First-principles data

G₀W₀@r2SCAN (with r2SCAN's spin-orbit coupling added) gives ordered Cs0.5Rb0.5Br2.5Cl0.5 [Pmn2_1] a theoretical min. direct gap (G0W0, incl. SOC) of 4.60 eV and a theoretical energy of the minimum direct gap above E_g in G₀W₀ with SO coupling of 0.06 eV.

G₀W₀@r2SCAN (with r2SCAN's spin-orbit coupling added) gives cubic perovskite RbMgF3 [Pm-3m] a theoretical min. direct gap (G0W0, incl. SOC) of 12.46 eV and a theoretical energy of the minimum direct gap above E_g in G₀W₀ with SO coupling of 0.11 eV.

G₀W₀@r2SCAN (with r2SCAN's spin-orbit coupling added) gives calcium mercury oxide (CaHg2O2) [R-3m] a theoretical min. direct gap (G0W0, incl. SOC) of 2.69 eV and a theoretical energy of the minimum direct gap above E_g in G₀W₀ with SO coupling of 0.43 eV.

G₀W₀@r2SCAN (with r2SCAN's spin-orbit coupling added) gives LiZnPS4 [I-4] a theoretical min. direct gap (G0W0, incl. SOC) of 4.99 eV and a theoretical energy of the minimum direct gap above E_g in G₀W₀ with SO coupling of 0.42 eV.

G₀W₀@r2SCAN (with r2SCAN's spin-orbit coupling added) predicts that thortveitite-type Mg2As2O7 [C2/m] has a theoretical min. direct gap (G0W0, incl. SOC) of 6.87 eV and a theoretical energy of the minimum direct gap above E_g in G₀W₀ with SO coupling of 0.00 eV.

G₀W₀@r2SCAN (with r2SCAN's spin-orbit coupling added) gives inverse spinel MgIn2S4 [Imma] a theoretical min. direct gap (G0W0, incl. SOC) of 2.36 eV and a theoretical energy of the minimum direct gap above E_g in G₀W₀ with SO coupling of 0.00 eV.

G₀W₀@r2SCAN (with r2SCAN's spin-orbit coupling added) predicts that Cs2NbOCl5 [I4mm] has a theoretical min. direct gap (G0W0, incl. SOC) of 4.82 eV and a theoretical energy of the minimum direct gap above E_g in G₀W₀ with SO coupling of 0.06 eV.

G₀W₀@r2SCAN (with r2SCAN's spin-orbit coupling added) predicts that Tl3(BH4)Br2 [P3m1] has a theoretical min. direct gap (G0W0, incl. SOC) of 4.03 eV and a theoretical energy of the minimum direct gap above E_g in G₀W₀ with SO coupling of 0.05 eV.

G₀W₀@r2SCAN (with r2SCAN's spin-orbit coupling added) predicts that MgHgCr2O8 [C2/m] has a theoretical min. direct gap (G0W0, incl. SOC) of 3.68 eV and a theoretical energy of the minimum direct gap above E_g in G₀W₀ with SO coupling of 0.17 eV.

G₀W₀@r2SCAN (with r2SCAN's spin-orbit coupling added) predicts that Ba2Zn2As2O [C2/m] has a theoretical min. direct gap (G0W0, incl. SOC) of 1.73 eV and a theoretical energy of the minimum direct gap above E_g in G₀W₀ with SO coupling of 0.10 eV.

G₀W₀@r2SCAN (with r2SCAN's spin-orbit coupling added) predicts that β-LiAsSe2 has a theoretical min. direct gap (G0W0, incl. SOC) of 1.32 eV and a theoretical energy of the minimum direct gap above E_g in G₀W₀ with SO coupling of 0.06 eV.

G₀W₀@r2SCAN (with r2SCAN's spin-orbit coupling added) predicts that yttrium gold oxide (YAuO2) [R-3m] has a theoretical min. direct gap (G0W0, incl. SOC) of 3.90 eV and a theoretical energy of the minimum direct gap above E_g in G₀W₀ with SO coupling of 0.00 eV.